Simulation summary

| Crystal | Space group | measured | Method | Result |
|---|---|---|---|---|
| BiTaO4 | I41/amd | BiTaO4 (phase not stated): band gap 2.7 eV | PBEsol | calculated bandgap energy 2.8 eV |
| MnCoZn2 | P4/mmm | - | MACE-MPA-0 (machine-learned potential) | bulk modulus B_0 143 GPa |